First-principles data

Calculations on a two-dimensional structure of titanium chloride TiCl₃ (No. 15) (N = 2 layers) with DFT-r2SCAN yield an E_vac − E_VBM of 5.69 eV.

With DFT-r2SCAN, we obtain for the manganese nickel vanadium oxide MnNiV₂O₇ (No. 5) (remark: not the ground state) a mass density of 4.123 g/cm^3, a mean distance to the closest neighbouring atom of 1.774 Å, a lattice parameter a of 6.345 Å, a unit-cell edge length b of 8.556 Å, a length of lattice vector c of 4.975 Å and a lattice angle β of the conventional cell of 102.4 degrees.

With HISS, we obtain for the Mg-In-Al compound MgInAl (No. 107) a near-Fermi-level density of states (DOS, window half-width ≈ 0.4 eV) of 0.382 states/eV per atom.

With HLE16, we obtain for Mg substituting for Li in Li2VGeO5 (P4/nmm) (12.5% Mg) a total spin magnetic moment of the cell of 5.003 μB and a max. atomic spin moment m_s of 1.692 μB.

Calculations on the Ag-Al compound Ag₄Al₇ (No. 1) with r2SCAN+SOC yield a near-Fermi-level density of states (DOS, window half-width ≈ 0.4 eV) of 0.294 states/eV per atom.

With LAK, we obtain for the magnesium zinc molybdenum oxide MgZnMo₂O₈ (No. 3) (remark: doubtful: it includes the strain energy of another functional's geometry) a ZnMoO₄–MgMoO₄ mixing energy (P2/c endmembers as reference) of 0.136 meV atom⁻¹.

With PET-OMat-S (machine-learned potential), we obtain for a (101)-oriented surface of Rh-Co compound RhCo₄ (No. 139) (10.1 Å thick) a surface energy γ of 2.33 J/m^2.

Calculations on the hafnium cobalt germanide Hf₄Co₇Ge₆ (No. 229) with TM yield a near-Fermi-level density of states (DOS, window half-width ≈ 0.4 eV) of 0.529 states/eV per atom.